The Si–C complex (Si_C–C_i) in 4H-SiC (space group P63mc, no. 186) (4H polytype, charge +1, spin 1/2, on the quasi-cubic site of C, about Cs symmetry, nucleus: Si with 1 C at 1.90 Å and 4 Si at 2.18 to 2.33 Å, part of the defect, 1.9 Å from the atom with the most spin) was studied in DD-PBE0 on HSE06 geometries (remark: this charge is never the stable one; the isotropic part lacks core polarization), where its isotropic hyperfine interaction with the ²⁹Si nucleus equals 21.6 MHz and its ²⁹Si dipolar hyperfine coupling T (A∥ = a_iso + 2T) equals -3.07 MHz.